Calculated properties

Formula, Space group, System, Method, Remark, Result
NaCl-type LiI(110) deposited on hexagonal Ba₄Ta₂O₉(101̄0), -, -, r2SCAN+rVV10, -, work of separation 0.706 J/m²; shortest distance across 1.85 Å; interface dipole 2.95 eV
tetragonal Cu₂HgSiTe₄(001)/cubic SrTiO₃(100) heterojunction, -, -, r2SCAN+rVV10 with HSE06 band edges, -, valence offset (film less substrate) 1.70 eV; conduction offset (film less substrate) -0.942 eV
tetragonal Sn₂Cd₆Tl₅Te₅F₁₁, "P4̄m2, No. 115", non-spin-polarized, r2SCAN+rVV10, -, formation energy -1.59 eV/atom
PtTe2 on Mo0.5W0.5Se2, -, -, r2SCAN+rVV10, -, binding energy 15.8 meV/Å²; spacing 3.65 Å; interface dipole 0.0165 eV
Ba3Au on amorphous ZrO2, -, -, r2SCAN, a learned potential made the glass; this method failed a lab check: effective work function on HfO₂, effective work function 3.58 eV
tetragonal PbClF(001) deposited on orthorhombic Sb₂S₃(100), -, -, r2SCAN+rVV10, -, work of separation 0.187 J/m²; shortest distance across 3.15 Å; interface dipole 0.0567 eV
orthorhombic RuP₂(101)/cubic KZnF₃(100) heterojunction, -, -, r2SCAN+rVV10 with HSE06 band edges, -, valence offset (film less substrate) 3.78 eV; conduction offset (film less substrate) -1.55 eV
tetragonal CoGa₃(111)/trigonal TiS₂(0001) interface, -, -, r2SCAN+rVV10 with HSE06 band edges, this method failed a lab check: a barrier's change between two metals on one substrate, electron barrier 0.240 eV; hole barrier 0.374 eV